Crystal  Symmetry  System  Theory  Result
ordered SnS₁.₅Te₀.₅  Ima2  Al_Sn (next to 4 S and 2 Te), 1 out of 8  PET-OMat-S (machine-learned potential)  substitutional energy -1.01 eV
HfTi₂CN₂  Imm2  (010) facet, 8.7 Å slab  DFT (PBEsol)  γ_surf 1.60 J m-2